Calculated properties

When the CoSn(0001)/TaN(10-10) [P-62m] interface is calculated with r2SCAN+rVV10, the work per unit area to separate the interface into two free surfaces is 3.86 J/m², the shortest interfacial contact distance is 1.90 Å and the contact potential difference Φ(CoSn) − Φ(TaN) is -0.0101 eV.